Calculated properties

SCAN predicts that LaLuTa₂O₈ (No. 5) (m/n superlattice, m = 1, n = 1) has a directional harmonic mean hole mass ⟨1/mh*⟩⁻¹ of 1.918 m0.
DFT-PBEsol predicts that ordered Mg₀.₅Cd₀.₂₅Zn₀.₂₅Se₀.₅S₀.₅ (No. 8) (m/n superlattice, m = 4, n = 4) has a ΔHf of -0.90 eV atom⁻¹.
MS2 predicts that Mg₂AuAgZnCd (No. 187) (m/n superlattice, m = 1, n = 1) has an electronic density of states near the Fermi level (within about 0.4 eV) of 0.271 states/eV per atom.
PBE+D3(BJ) gives a 2D sheet of ordered AlSe₀.₅S₀.₅ (2L, θ = 0°, Se-over-hollow registry) a lattice parameter a of 3.639 Å, an average nearest-neighbor distance of 2.385 Å, a thickness between the outermost atoms of 12.83 Å and a center-to-center interlayer distance of 8.007 Å.
r2SCAN+D3(BJ) predicts that a 2D sheet of SnSTe has an electronic density of states near the Fermi level (within about 0.2 eV) of 0.284 states/eV per atom.
PBE+D3(BJ) predicts that ordered In₀.₅Al₀.₂₅Ga₀.₂₅S₀.₂₅Se₀.₇₅ (No. 156) (m/n superlattice, m = 1, n = 1) has a ΔHf of -0.55 eV atom⁻¹.
DFT-PBE predicts that ordered K₀.₅Li₀.₅NbO₃ (No. 146) (remark: doubtful: it includes the strain energy of another functional's geometry) has a ΔHf of -2.52 eV atom⁻¹.
MACE-MPA-0 (machine-learned potential) predicts that Hf₂NbWO₈ (No. 1) (m/n superlattice, m = 1, n = 1) has a bulk elastic modulus of 168 GPa.